Computed values

Within LAK on r²SCAN geometries, a Zn atom (bonded to 5 O; 2.50 Å from the defect) at interstitial H (charge -1; as a hydroxyl; nearest metals Zn at 2.5 Å, In at 2.7 Å, In at 2.9 Å, Zn at 3.0 Å and In at 3.4 Å) in low-density a-InGaZnO₄ (ρ = 5.24 g/cm³) (remark: such values missed their lab check; a learned potential made the glass; the structure isn't a minimum in HSE06; it may ionize in a larger cell; metals trap two of the electrons, and in HSE06 such forms are almost never as stable as charge +1) is found to have a quadrupole coupling C_Q of ⁶⁷Zn of -18.6 MHz.